DFT results

compound	space group	case	method	remark	result	expt.
TiNi₃Al₆	No. 38	-	r2SCAN	-	volume per atom 13.5 Å³ per atom	-
monoclinic ZnAs₂	-	Pt_{Zn} defect (site 2 of 2), on 1 of 8 sublattice sites	PET-MAD-S 1.6+D3(BJ) (machine-learned potential)	-	substitution energy 0.68 eV	-
Ca₂Rh₃AlSi₄	No. 115	-	vdW-DF3-opt1	-	density of states N(E) averaged over approximately EF ± 0.4 eV 0.507 states/eV per atom	-
Fe₈Si	No. 139	(101) face, 9.3 Å thick film	r2SCAN	doubtful: this method may have relaxed the cell to another structure than the given one	surface formation energy 2.58 J/m²	-
α-AgVO₃	-	(001) face, 7.9 Å thick film	HSE06	-	calculated minimum vertical band gap 3.212 eV	-
PH₄I	No. 129	Sn_{P} defect, on 1 of 8 sublattice sites	LDA	-	total magnetic moment per cell 0.987 μB; largest on-site spin moment 0.108 μB	-
NaCl-type SrO	-	Bi_{Sr} defect, on 1 of 16 sublattice sites	r2SCAN	-	length of lattice vector a 5.155 Å; average nearest-neighbor distance at the 6-coordinate dopant site 2.486 Å; atomic volume change ΔΩ/Ω0 -0.837 %	-
Ti5Al2N3	R-3m	neutral Ti vacancy (site 1 of 3), 40-atom cell	r2SCAN	-	density of states N(E) averaged over approximately EF ± 0.4 eV 0.429 states/eV per atom	-
LaNiCuAl₂	No. 129	(100) face, 8.4 Å thick film	rMS-RPBEl	-	WF 3.56 eV	-
Ge₁₃Si	No. 146	P_{Ge} defect (site 5 of 5), on 1 of 52 sublattice sites	HSE06	-	calculated maximum gap around the Fermi energy 0.632 eV; calculated gap between the highest occupied and lowest unoccupied levels 0.000 eV	-
Ta₄W₃Mo₄	No. 12	-	MACE-MPA-0 (machine-learned potential)	-	E_form -0.10 eV per atom	-
LaRh₆Ge₄	No. 187	neutral Va_{Ge} defect (9-fold site), periodic cell with 33 atoms	rev-vdW-DF2	-	density of states N(E) averaged over approximately EF ± 0.4 eV 0.577 states/eV per atom	-
V4Al5	I4/mmm	W substituting for V, 1 in 12	r2SCAN	-	density of states N(E) averaged over approximately EF ± 0.4 eV 0.662 states/eV per atom	-
Bi2Pt2O7	Fd-3m	Cr substituting for Pt, 1 in 8	r2SCAN	-	substitution energy -4.27 eV	-
Fe₃PtNi₃	No. 107	-	PBEsol	doubtful: it relaxed to a cell whose proportions differ from the given one's by over 8%	bulk modulus 221 GPa	-
FeCo4	I4/m	-	TASK	-	net spin moment 2.15 μB per atom	Fe0.2Co0.8 (alloy): saturation moment per atom 1.95 μB
Mo₃S₃I	No. 148	Se_{I} defect, on 1 of 4 sublattice sites	PBEsol	-	density of states N(E) averaged over approximately EF ± 0.4 eV 0.505 states/eV per atom	-
InSbTe2	R3m	(11-20) surface, 8.6 Å film	PBEsol	-	valence band maximum below the vacuum level 4.46 eV	-
W₆Ag	-	(110) surface slab, roughly 8 Å in thickness, a {521} face of the cubic parent, outermost tungsten substituted with rhenium	r2SCAN	-	WF 4.33 eV	-
CaWO₄	No. 141	-	HSE06	-	calculated bandgap 6.12 eV	-
PdAu₇Ag₄	No. 2	neutral Pd_{Ag} defect (next to 3 Ag, 8 Au and 1 Pd), periodic cell with 24 atoms	r2SCAN	-	density of states N(E) averaged over approximately EF ± 0.4 eV 0.282 states/eV per atom	-
Co₃Ga₂Ge₂	No. 71	Rh_{Co} defect (8-fold site), x_Rh = 6.67%	r2SCAN	-	density of states N(E) averaged over approximately EF ± 0.4 eV 0.521 states/eV per atom	-
CaAg2GeF8	Cmmm	(010) surface, 11.4 Å film	PBEsol+D3	doubtful: it includes the strain energy of another functional's geometry	surface formation energy 0.19 J/m²	-
Y₂IrPd₃Ga₄	No. 115	Ag_{Ir} defect, on 1 of 4 sublattice sites	LDA	doubtful: it includes the strain energy of another functional's geometry	substitution energy 0.90 eV	-
Cd₄HgSTe₄	No. 160	(112̄0) face, 4.5 Å thick film	EV93	-	calculated bandgap 1.98 eV	-
BaMgS2	Pmmn	(010) surface, 12.5 Å film	mBEEF	-	calculated minimum vertical band gap 2.753 eV	-
α-RuP4	P21/c	(010) surface, 11.6 Å film	r2SCAN+rVV10	-	valence band maximum below the vacuum level 5.36 eV	-
YAgSe2	P2/m	-	r2SCAN	-	volume per atom 26.3 Å³ per atom	-
Cs₂CeCl₆	No. 225	(111) face, 6.1 Å thick film	HSE06	-	surface formation energy 0.04 J/m²	-
La₂RhAs₂	No. 194	(101̄0) face, 11.0 Å thick film	HSE06	-	WF 3.16 eV	-
Y₅PdAl₄	No. 123	(110) face, 10.0 Å thick film	r2SCAN	-	surface formation energy 1.17 J/m²	-
IrPTe	No. 29	(010) face, 12.1 Å thick film	SCAN+rVV10	-	conduction band minimum below the vacuum level 4.39 eV	-